At the r2SCAN+rVV10 level, one gallium atom on an unsupported 1T-HfSe2 monolayer with two selenium vacancies, one on each side, at the closest possible distance (where it lands) (remark: this method missed its lab check) shows an atom–sheet distance, measured from the sheet's mid-plane of 1.55 Å.